Calculated properties

Compound & Case & Method & Remark & on-site force constant along the stiffest axis (all other atoms fixed) [eV/Å²] & Self-force constant along the middle principal axis with the rest of the lattice frozen [eV/Å²] & Smallest eigenvalue of the on-site force-constant matrix with all other atoms held fixed [eV/Å²] \\
\hline
Ge & substitutional S atom, at the measured lattice, charge 0, C3v symmetry, atom: the defect's S, with 3 Ge as neighbours & r²SCAN & the structure may be metastable in r2SCAN; may depend on the cell's size and k-points & 8.42 & 8.41 & 1.19 \\
AlN & B–N defect pair (B_Al–N_i), charge -1, Cs symmetry, atom: the defect's N, with 1 B, 1 N and 3 Al as neighbours & r²SCAN & - & 45.8 & 29.5 & 5.80 \\